First-principles data

According to ωB97M(2)//PBE0-D3(BJ), the gas-phase reaction PH2(tBu) + NH3 → PH(tBu)(NH2) + H2 (remark: not checked against measurements; the barrier from the reactants' complex may be much higher) has an activation enthalpy at 298 K (one step, from separated reactants) of 253.6 kJ/mol. According to r2SCAN + T-matrix and Boltzmann transport, interstitial Zn (Zn_i) in wurtzite AlN (charge state 0, orientational average) (remark: this method missed its lab check) has a lattice thermal conductivity at 300 K (1e17 defects/cm³) of 343 W/(m K), a lattice thermal conductivity at 300 K (1e18 defects/cm³) of 330 W/(m K), a lattice thermal conductivity at 300 K (1e19 defects/cm³) of 258 W/(m K), a lattice thermal conductivity at 300 K (1e20 defects/cm³) of 114 W/(m K) and a lattice thermal conductivity at 300 K (1e21 defects/cm³) of 36.3 W/(m K). According to r2SCAN ΔSCF on r2SCAN+rVV10 geometries, a surface Hf atom (bonded to 6 O and H; 1.6 Å below the adsorbate-free surface's top heavy atom; one of 2 alike) beside intact adsorbed SiH4 on hydroxylated monoclinic HfO2(-111), with 2.3 terminal OH and 2.3 bridging OH per nm² (coverage 0.76 per nm²) (remark: its lab check passed, but had no case like this; its calibration, in a metal, may not carry over; less sure for a transition metal in a compound) has a core-level Hf 4f7/2 binding energy (from the vacuum level of the adsorbate-free surface, calibrated to one measured line) of 21.39 eV. At the ωB97M-V//ωB97X-D3(BJ) level, the gas-phase dissociation AlCl2(OPh)⁻ → AlCl2⁻ + OPh (remark: not checked against measurements) shows a dissociation energy at 0 K of 2.86 eV. At the optB88-vdW//rev-vdW-DF2 level, CH2CNH adsorbed on Ni/Si-terminated NiSi(111) (remark: the same calculation in rev-vdW-DF2 missed its lab check) shows an adsorption energy (negative if bound) of -2.61 eV and a formation energy (against CH4(g), NH3(g) and H2(g)) of 1.62 eV. At the PBEsol on HSE06 geometries level, the vacancy–W complex (V_Ga–W_In) in Ga1 In1 O4 Zn1 [P2/m] (Ga and Zn ordered in rows, charge +2, spin 1, on the In site with 6 O at a mean 2.19 Å, about C1 symmetry, nucleus: O with 2 Ga at 1.89 to 2.17 Å and 2 Zn at 1.98 to 1.99 Å, 4.27 Å from the atom with the most spin) shows an isotropic ¹⁷O hyperfine coupling a of -5.75 MHz, an axial ¹⁷O hyperfine coupling b (A∥ = a + 2b) of -6.29 MHz and a net spin on the atom (in its Voronoi cell) of 0.081 electrons. At the r2SCAN on r2SCAN+rVV10 geometries level, a surface Cu atom (bonded to 8 Cu, and to 2 C of the adsorbate; 0.1 Å above the adsorbate-free surface's top heavy atom; one of 2 alike) beside intact adsorbed pyridine on bare Cu(100) (coverage 0.99 per nm²) shows a Bader charge of Cu (ground state) of 0.12 e and a Bader charge of Cu (with the core hole, counting its charge) of 0.59 e. At the r²SCAN level, substitutional Ga (Ga_C) in C [Fd-3m] (spin-polarized, total moment 2 μB at charge state +1 and 1 μB at charge state 0) (remark: one charge would lose its carrier to a band; such values missed their lab check) shows a relaxation energy (charge +1, from the geometry of charge 0) of 0.09 eV, a Huang Rhys factor (charge +1, from the geometry of charge 0) of 1.5, an effective phonon energy (charge +1, along the +1/0 configuration coordinate) of 59 meV, a relaxation energy (charge 0, from the geometry of charge +1) of 0.08 eV, a Huang Rhys factor (charge 0, from the geometry of charge +1) of 1.0 and an effective phonon energy (charge 0, along the +1/0 configuration coordinate) of 73 meV. According to HSE06, an In atom (bonded to 4 O at 2.06 to 2.31 Å and 1 N at 2.13 Å; bonded to the added N; 2.4 Å into the amorphous In2O3 from the interface) at an O vacancy with added NH (charge +2; 1.3 Å into the amorphous In2O3 from the interface) in a stack of a-HfO2 on a-In2O3 (remark: one small model of the interface; includes a wider rearrangement of the stack) has an intrinsic-atomic-orbital (IAO) charge of In (ground state) of 1.21 e. According to r2SCAN+rVV10, the reaction O-H* + butanal → O-(butanal·H)* on amorphous TiO2 with 4.1×10¹⁴ OH/cm² (simulation cell cross-section 1.46 nm²) (remark: not checked against measurements; one patch of a glass that a learned potential made) has a reaction energy (from the separated reactants to the adsorbed products) of -1.00 eV. At the ωB97M-V//ωB97X-D3(BJ) level, gaseous Mo(PF3)3 (name: tris(trifluorophosphine)molybdenum) shows a Mo 4d share of the orbital emptied by vertical ionization of 77 %, a P 3p share of the orbital emptied by vertical ionization of 10 %, a F 2p share of the orbital emptied by vertical ionization of 8 % and a root-mean-square radius of the orbital emptied by vertical ionization of 1.6 Å. At the RPBE//rev-vdW-DF2 level, an adlayer of SiH on Si-terminated tetragonal MoSi2(112) (1.24 nm² cell) (remark: not checked against measurements) shows a mean formation energy per adsorbate (0.8 per nm², against SiH4(g) and H2(g)) of -0.02 eV, a mean formation energy per adsorbate (7.3 per nm², against SiH4(g) and H2(g)) of 0.02 eV and a mean formation energy per adsorbate (9.7 per nm², against SiH4(g) and H2(g)) of 0.11 eV.